Calculated properties

[DD-r2SCAN] zinc-blende SiGe (F-43m), (V_Si–Ga_Si) defect complex, chemically ordered alloy, most stable configuration at every charge state (remark: not checked against measurements): relaxation volume in charge state 0 = -7.9 Å3, minimum dE_f/dε over defect orientations for biaxial tensile strain in the (001) plane, charge state 0 = 18 meV/%, maximum dE_f/dε over defect orientations for biaxial tensile strain in the (001) plane, charge state 0 = 128 meV/%, strain derivative of the defect formation energy for uniaxial stress along [110] (tensile strain positive), charge state 0, minimum over defect orientations = -18 meV/%, strain derivative of the defect formation energy for uniaxial stress along [110] (tensile strain positive), charge state 0, maximum over defect orientations = 120 meV/%
[RPBE at r2SCAN's lattice] 4H-SiC (P63mc), Ti on Si's site next to interstitial C, 4H polytype, charge 0, Cs symmetry, local vibrational mode: the highest of 3, mainly a stretch of C-C: mode frequency (harmonic) = 1512 1/cm
[r2SCAN] a-InGaO (In:Ga = 1:2), H atom (neighbours Ga at 1.58 Å (which has 3 O); nearest O at 2.69 and 2.75 Å) at an O vacancy holding one H (charge 0; as H on metal; the missing O was bonded to 2 Ga; nearest metals Ga at 1.6 Å, Ga at 1.9 Å, Ga at 2.6 Å, In at 3.2 Å and Ga at 3.5 Å) (remark: a learned potential made the glass; it may ionize in a larger cell; this form is never the stable one in HSE06): s-channel spin population in the atom's projector augmented-wave sphere = 0.042 electrons
[r2SCAN] Ca5Hg3 (I4/mcm): lattice parameter along the a axis = 8.166 angstrom, c lattice constant = 14.732 angstrom; vs experiment: a = 8.183, c = 14.7 Å (Cr5B3 type)
[transition-state theory on r2SCAN+rVV10 (no better than guessing on published processes)] bare Co(0001) surface relative to amorphous SiO₂ with 4.1 OH nm⁻², initial uptake of bis(cyclopentadienyl)cobalt after the inhibitor bis(dimethylamino)dimethylsilane (100 Pa; a full layer wherever it stays), precursor pressure of 10 Pa (remark: this method missed its lab check on sticking probabilities; first steps on ideal surfaces, not a film's selectivity; one patch of a glass that a learned potential made; the slab has a lower form; this approach missed its lab check on selectivity; uptake on Co(0001) may be too high; uptake on SiO2 may be too high): log10(R_Co(0001)/R_SiO₂) for uptake at 150 °C = 27.2, log10(R_Co(0001)/R_SiO₂) for uptake at 250 °C = 23.0, log10(R_Co(0001)/R_SiO₂) for uptake at 350 °C = 20.1
[ωB97M-V//ωB97X-D3(BJ)] the gas-phase dissociation IrCp(py)⁻ (rearranged) → IrCp⁻ + pyridine, py: pyridine (remark: not checked against measurements; the ion is at best metastable; a dipole-bound anion wouldn't show in this basis): dissociation energy at 0 K = 2.37 eV
[PBEsol + Boltzmann transport with a constant mean free path] rhombohedral Hg (R-3m), r2SCAN-optimized geometry (remark: not checked against measurements; the lattice has imaginary phonons at 295 K in one or more functionals): orbital magnetoresistance with the field perpendicular to the current (three-axis average, field × mean free path = 100 T nm) = 0.40 %, orbital magnetoresistance with the field perpendicular to the current (three-axis average, field × mean free path = 1000 T nm) = 20 %, longitudinal orbital magnetoresistance Δρ/ρ at Bℓ = 100 T nm, averaged over three axes = 0.30 %, longitudinal orbital magnetoresistance Δρ/ρ at Bℓ = 1000 T nm, averaged over three axes = 16 %
[r2SCAN on HSE06 geometries] Si, (Zn_Si–C_Si) defect complex, charge -1, spin 1/2, about Cs symmetry, nucleus: Si with 4 Si at 2.36 to 2.38 Å, 3.9 Å from the atom with the most spin, mean of 2 alike: Voronoi spin population of the atom = 0.033 electrons